Formula & Symmetry & Method & Result \\
\hline
TiNi2 & I4/mmm & DFT-r2SCAN & nearest neighbours (Ti–Ni) 2.51 Å \\
cubic MoFe4Cu & No. 216 & DFT-r2SCAN & nearest neighbours (Fe–Fe) 2.34 Å; nearest neighbours (Fe–Cu) 2.75 Å; nearest neighbours (Mo–Fe) 2.76 Å \\
orthorhombic Sr6Ag2In & No. 71 & DFT-r2SCAN & nearest neighbours (Ag–Ag) 2.84 Å; nearest neighbours (Sr–Ag) 3.24 Å; nearest neighbours (Sr–In) 3.55 Å \\
BaHg2 & P6/mmm & DFT-r2SCAN & nearest neighbours (Hg–Hg) 2.98 Å; nearest neighbours (Ba–Hg) 3.64 Å \\
triclinic Sc(NH3)Br3 & No. 2 & r²SCAN+rVV10 & nearest neighbours (N–H) 1.02 Å; nearest neighbours (Sc–N) 2.24 Å; nearest neighbours (H–Br) 2.47 Å; nearest neighbours (Sc–Br) 2.55 Å \\
cubic Cs3CrH6 & No. 225 & DFT-r2SCAN & nearest neighbours (Cr–H) 1.75 Å; nearest neighbours (Cs–H) 2.87 Å \\
tetragonal CeCo9Ga4 & No. 140 & DFT-r2SCAN & nearest neighbours (Co–Co) 2.34 Å; nearest neighbours (Co–Ga) 2.41 Å; nearest neighbours (Ce–Ga) 3.27 Å \\
Cu11Sb3 & Amm2 & DFT-r2SCAN & nearest neighbours (Cu–Cu) 2.54 Å; nearest neighbours (Cu–Sb) 2.67 Å \\
tetragonal Ba3SiS5 & No. 140 & r²SCAN+rVV10 & nearest neighbours (Si–S) 2.11 Å; nearest neighbours (Ba–S) 3.11 Å \\
triclinic C10H8Br2Cl2N2Pt & No. 2 & r²SCAN+rVV10 & nearest neighbours (H–C) 1.08 Å; nearest neighbours (N–C) 1.34 Å; nearest neighbours (C–C) 1.38 Å; nearest neighbours (C–Br) 1.89 Å; nearest neighbours (N–Pt) 2.01 Å; nearest neighbours (Pt–Cl) 2.31 Å \\
FrZnF4 & I4/mcm & DFT-r2SCAN & nearest neighbours (Zn–F) 1.83 Å; nearest neighbours (Fr–F) 3.13 Å \\
monoclinic MgMn4Ta4Nb4O24 & No. 3 & r²SCAN+U & nearest neighbours (Nb–O) 1.80 Å; nearest neighbours (Ta–O) 1.82 Å; nearest neighbours (Mg–O) 2.02 Å; nearest neighbours (Mn–O) 2.13 Å \\
monoclinic YGeF7 & No. 14 & DFT-r2SCAN & nearest neighbours (Ge–F) 1.79 Å; nearest neighbours (Y–F) 2.16 Å \\
rhombohedral SrCa2Ga2Al2 & No. 166 & DFT-r2SCAN & nearest neighbours (Ga–Al) 2.61 Å; nearest neighbours (Ca–Ga) 3.03 Å; nearest neighbours (Sr–Al) 3.48 Å \\
orthorhombic Mo2RhIr & No. 25 & DFT-r2SCAN & nearest neighbours (Mo–Rh) 2.70 Å; nearest neighbours (Mo–Ir) 2.71 Å \\
monoclinic HfTi4Mn & No. 12 & DFT-r2SCAN & nearest neighbours (Ti–Mn) 2.40 Å; nearest neighbours (Hf–Mn) 2.76 Å \\
rhombohedral Na2SrPbBr6 & No. 146 & r²SCAN+rVV10 & nearest neighbours (Na–Br) 2.89 Å; nearest neighbours (Pb–Br) 3.02 Å; nearest neighbours (Sr–Br) 3.02 Å \\
rhombohedral Mg5Ag5Zn2 & No. 166 & DFT-r2SCAN & nearest neighbours (Ag–Zn) 2.61 Å; nearest neighbours (Mg–Ag) 2.75 Å \\
Cd6RhO8 & Fm-3m & DFT-r2SCAN & nearest neighbours (Rh–O) 2.02 Å; nearest neighbours (Cd–O) 2.33 Å \\
beta-Cu3Fe4V6O24 & - & r²SCAN+U & nearest neighbours (V–O) 1.64 Å; nearest neighbours (Fe–O) 1.87 Å; nearest neighbours (Cu–O) 1.91 Å \\
monoclinic Co2RhTa4Se12 & No. 12 & r²SCAN+rVV10 & nearest neighbours (Co–Se) 2.36 Å; nearest neighbours (Rh–Se) 2.42 Å; nearest neighbours (Ta–Se) 2.51 Å \\
triclinic Ag3Mg4Mo6O24 & No. 2 & DFT-r2SCAN & nearest neighbours (Mo–O) 1.73 Å; nearest neighbours (Mg–O) 2.01 Å; nearest neighbours (Ag–O) 2.17 Å \\
orthorhombic Mg9Ni4In11 & No. 65 & DFT-r2SCAN & nearest neighbours (Ni–In) 2.66 Å; nearest neighbours (Mg–Ni) 2.82 Å; nearest neighbours (Mg–In) 2.94 Å \\
rhombohedral KCu6Cl12 & No. 148 & r²SCAN+rVV10 & nearest neighbours (Cu–Cl) 2.24 Å; nearest neighbours (K–Cl) 3.34 Å \\